Crystal; Space group; Method; E_f [eV/atom]
CaNb3O6; Immm, #71; r²SCAN; -2.88
VCoP; Pnma, #62; r²SCAN; -0.84